Simulation summary

| compound | symmetry | theory | result | measured |
|---|---|---|---|---|
| ZrGeAs | P4/nmm | r²SCAN | resistivity ρ at 300 K 20 μΩ·cm | - |
| CaBiTe₂ | P4/mmm | r²SCAN | magnetization M 0.0 μB per atom | - |
| AcCuOS | Cmme | r²SCAN+D4 | volume 19 Å³ per atom | - |
| bismuth tantalate | C2/c | r²SCAN | calculated density 9.53 g cm⁻³; decomposition energy (negative if stable) 40 meV/atom; atomisation energy per atom 5.99 eV per atom | BiTaO4 (phase not stated): density 9.149 g/cm³ (from XRD lattice parameters) |